DFT results

[optB88-vdW//r2SCAN+rVV10] native cobalt oxide, modelled as wurtzite CoO(0001) with 5.7 bridging OH/nm², reaction C4H12NSi* + H2 → C4H13NSi + H* at a full inhibitor layer of bis(dimethylamino)dimethylsilane (bound by SiMe2(NMe2)2 + H* → SiC4H12N* + C2H7N; 2.8 per nm²), supercell area of 1.40 nm² (remark: r2SCAN+rVV10 missed its lab check on layers' densities and losses; this method nearly closes the oxide's gap): E(adsorbed products) − E(separated reactants) = 1.00 eV, reaction energy to the fully separated products, referenced to the separated reactants = 1.96 eV, ΔE_des (gaseous product) = 0.96 eV
[HSE06-D3(BJ)//r2SCAN+rVV10] amorphous HfO₂ surface with 6.7 F atoms per nm², reaction Ru(tmm)(CO)3 → Ru(tmm)(CO)2* + CO (Ru(tmm)(CO)3 = tricarbonyl(trimethylenemethane)ruthenium), supercell area of 1.19 nm² (remark: not checked against measurements; one patch of a glass that a learned potential made; the slab has a lower form): E(adsorbed products) − E(separated reactants) = 0.65 eV, reaction energy to the fully separated products, referenced to the separated reactants = 0.75 eV, ΔE_des (gaseous product) = 0.10 eV
[optB88-vdW//r2SCAN+rVV10] bare W(110) slab, reaction MoO2(acac)2 → MoO(acac)2* + O* (MoO2(acac)2 = bis(acetylacetonato)dioxomolybdenum) at a full inhibitor layer of butanethiol (bound by BuSH → C4H9S* + ½ H2; 6.1 per nm²), less one molecule per cell,, supercell area of 1.48 nm² (remark: not checked against measurements; the inhibitors move aside, over an unknown barrier; the reference layer relaxed to a lower form): E(adsorbed products) − E(separated reactants) = 1.46 eV
[rev-vdW-DF2//r2SCAN+rVV10] bare Cu(111) slab, reaction Ru(chd)(CO)3 → Ru(chd)(CO)2* + CO* (Ru(chd)(CO)3 = tricarbonyl(1,3-cyclohexadiene)ruthenium) at a full inhibitor layer of acetylacetone (enol) (bound by Hacac → C5H7O2* + ½ H2; 2.7 per nm²), supercell area of 1.48 nm² (remark: not checked against measurements; the inhibitors move aside, over an unknown barrier): E(adsorbed products) − E(separated reactants) = -0.60 eV
[rev-vdW-DF2//r2SCAN+rVV10] Cl-terminated Si₀.₅Ge₀.₅(100)-(2×1) (one Cl per dimer atom), reaction GeCl4 → GeCl3* + Cl* (opening one of the surface's Si-Ge bonds), supercell area of 1.22 nm² (remark: not checked against measurements; one random arrangement of the alloy): E(adsorbed products) − E(separated reactants) = 0.68 eV
[r2SCAN+rVV10] hydroxylated hexagonal La₂O₃(0001) (10.0 OH/nm²), reaction MoO2Cl2 → MoO2Cl* + Cl* at a full inhibitor layer of butanethiol (bound by BuSH + OH* → C4H9S* + H2O; 5.8 per nm²), supercell area of 1.20 nm² (remark: not checked against measurements; includes a rearrangement of the surface; other bonds change too; the slab has a lower form; the surface has many forms, and lower ones may exist): E(adsorbed products) − E(separated reactants) = 0.86 eV
[rev-vdW-DF2//r2SCAN+rVV10] a-SiO₂ at 4.1 OH nm⁻² with surface-bound O-Ru(EtCp)* from the Ru(EtCp)(pyrrolyl) + O-H* ligand-exchange step with pyrrole elimination, reaction Ru(EtCp)* + H2 → RuH(EtCp)* + H* (with that H on an atom that held the fragment), supercell area of 1.45 nm² (remark: not checked against measurements; one patch of a glass that a learned potential made; the precursor's own reaction is doubtful; the slab has a lower form): E(adsorbed products) − E(separated reactants) = 0.53 eV
[rev-vdW-DF2//r2SCAN+rVV10] bare Ru(0001) slab, reaction [C4H7O]* + MoO2Cl2 → Cl* + [C4H7O]MoO2Cl* at a full inhibitor layer of butanal (bound by butanal → C4H7O* + ½ H2; 3.8 per nm²), supercell area of 1.57 nm² (remark: not checked against measurements): E(adsorbed products) − E(separated reactants) = -1.61 eV